{"formula": "3C-silicon carbide", "sg": "#216", "case": "substitutional aluminum impurity at the carbon site (Al_{C}), charge +1, 2 unpaired electrons, no free-carrier scattering, 1e20 defects/cm³", "xc": "HSE06 (partly with r2SCAN force constants) + T-matrix and Boltzmann transport", "remark": "the same calculation in r2SCAN missed its lab check on dopants that give free carriers; leaves out scattering by the defect's spin or reorientation; rough, as its electronic state depends on the k-points", "mean phonon-defect scattering rate from the mass change alone (2 THz) [ns⁻¹]": 0.019, "mean phonon-defect scattering rate from the mass change alone (3 THz) [ns⁻¹]": 0.11, "mean phonon-defect scattering rate from the mass change alone (4 THz) [ns⁻¹]": 0.38, "mean phonon-defect scattering rate from the mass change alone (6 THz) [ns⁻¹]": 2.8, "mean phonon-defect scattering rate from the mass change alone (8 THz) [ns⁻¹]": 15, "mean phonon-defect scattering rate from the mass change alone (12 THz) [ns⁻¹]": 11}